With r2SCAN meta-GGA, we obtain for the In_Hf-V_O associate in monoclinic HfO2 (charge state -3, at the O site coordinated by 3 Hf at 2.04–2.14 Å) (remark: the vacancy's electrons may be shared out unevenly) a partial charge q from Bader analysis of one O atom 3.2 Å away from the defect center, the higher in signed value of 2 types there of -1.31 e, a q_Bader(O) for one atom 3.3 Å from the defect center of -1.32 e, a q_Bader(O) for one atom 3.4 Å from the defect center of -1.39 e, a q_Bader(O) for one atom 3.6 Å from the defect center of -1.31 e, a q_Bader(Hf) for one atom 3.9 Å from the defect center of 2.45 e and a q_Bader(Hf) for one atom 4.1 Å from the defect center of 2.51 e.